First-principles data

Formula	Case	Theory	Remark	Result
CuAu-I ordered InGaAs₂	arsenic–gallium divacancy, In and Ga in alternate (001) planes (the real alloy is mostly random), charge 0, atom: In with 3 As at 2.58 to 2.59 Å, 3.1 Å from the defect	PBEsol ΔSCF on r²SCAN geometries	such values missed their lab check, which had only other elements; one k-point can split like atoms by about 0.3 eV; less sure, as charge may have moved towards the hole	In 3d core-level shift relative to the perfect crystal 0.57 eV
Ga₂O₃ in the amorphous state	O atom (bonded to 3 Ga at 1.85 to 1.91 Å), defect-free, quenched sample 3	r2SCAN	such values missed their lab check; a learned potential made the glass	electric quadrupole coupling constant C_Q of the O-17 nucleus 5.67 MHz; asymmetry parameter of the nuclear quadrupole interaction 0.58
Mo((CH3)3CN)2(N(CH3)2)2 adsorbed on Mo(110) precovered with 14.3 Zn per nm²	1.75 nm² cell	rev-vdW-DF2	-	shortest Mo–Zn bond length between adsorbate and surface 3.12 Å; shortest N–Zn bond length between adsorbate and surface 2.12 Å; longest C-C bond length in the adsorbate 1.54 Å; d_max(Mo-N) within the adsorbate 2.18 Å; d_max(C-N) within the adsorbate 1.48 Å
unsupported (001) thin film of brookite-phase TiO₂ with 6 cation layers	indexed on a 9.2 × 5.4 × 5.1 Å cell, with 1 × (O replaced by 2 F) on each face per 50 Å² cell	r²SCAN+rVV10	not checked against measurements; the k-mesh can miss a band edge	EA (bulk band edge, mean of both faces) 5.06 eV